Computed values

Q: What does MACE-MPA-0 (machine-learned potential) give for Pd6Pt [C2/m]?
A: The lowest Γ-point phonon frequency excluding acoustic modes (imaginary reported as negative) is 87.35 cm⁻¹.

Task: estimate the PBEsol result for MnRhNiAl [Pmmm].
Answer: cell volume per atom 12.6 A^3/atom

Q: What does r2SCAN give for HfTi5Sn4 [P4/m] (biaxial ε∥ = -0.75%, (001) plane)?
A: The D(E) averaged from about 0.2 eV below to about 0.2 eV above EF is 0.827 states/eV per atom, the E_strain is 1.380 meV per atom and the average in-plane normal stress (+ tensile, − compressive) is -1.374 GPa.

Q: What does PBEsol give for Ca3MgTe4O16 [C2]?
A: The formation energy is -1.82 eV per atom.